Formula & Space group & Theory & Remark & Result \\
\hline
orthorhombic Zr2Al3 & Cmcm & r2SCAN & - & bulk modulus 113 GPa \\
monoclinic MoSn2S4Se2 & C2/m & rev-vdW-DF2 & - & volume 22.5 Å³ per atom \\
tetragonal strontium molybdate(VI) (SrMoO4) & I4_1/amd & LAK & doubtful & hole mass (harmonic mean over directions) 9.126 m_e \\
monoclinic AgCuGa2Te3Se & Pc & r2SCAN & - & energy relative to the P1 order with 67% unlike pairs 30.03 meV/atom \\